Formula	Symmetry	Theory	Remark	net magnetic moment μ [μ_B/atom]
BiNbO4	Cc	DFT (PBE)	-	0.00
F6HgTl2	P4mm, No. 99	r2SCAN meta-GGA	-	0.00
KLaMoNbO6	P21, No. 4	r2SCAN meta-GGA	-	0.02
O4RuTi	Cmmm, No. 65	r2SCAN meta-GGA	-	0.00
Cu5AuSi	R-3m	r2SCAN meta-GGA	-	0.00
BPrPt3	P4mm, No. 99	DFT (PBE)	4f moments left out	0.00
Ni4Sc4Si7	I4/mmm, No. 139	r2SCAN meta-GGA	-	0.00
Au6EuSi3	C2/m, No. 12	r2SCAN meta-GGA	-	0.00
LiAgAl2S4	Pc	r2SCAN+rVV10	-	0.00
AuKLu2O4	P-3m1, No. 164	r2SCAN meta-GGA	-	0.00
ClGeH6P	R3m, No. 160	r2SCAN+D4	-	0.00
C2CrV	P63/mmc, No. 194	r2SCAN meta-GGA	-	0.00